DFT results

| compound | symmetry | case | theory | electronic DOS in a window of about ±0.2 eV centered on the Fermi energy [states/eV per atom] | ΔE vs. the undeformed cell [meV per atom] | mean in-plane stress σ_∥ (positive = tensile) [GPa] |
|---|---|---|---|---|---|---|
| Hf2N5Ti3 | C2/m | under biaxial strain of -1% in the (001) plane | GGA-PBEsol | 0.390 | 4.023 | -6.040 |